Computed values

Compound, Symmetry, System, Theory, net magnetic moment μ [μ_B/atom]
CrPt4Ni3, I4/mmm, -, HISS, 0.95
LaCrCl2F4, I4/mmm, +1% biaxial strain parallel to (001), r²SCAN+rVV10, 0.38
Sr2CrTaO6, P4/mbm, spins ferromagnetic, PBEsol, 0.29
CoCu11, C2/m, +3% biaxial strain parallel to (010), r²SCAN, 0.16
MgCoAl4O8, F-43m, -, r²SCAN, 0.21
Cs2RuCl5Br, I4mm, -0.75% uniaxial strain along [100], HSE06, 0.22
TiMnPtZn, I-4m2, -, r²SCAN, 0.00
FeTe (iron telluride), I4/m, -, r²SCAN, 1.51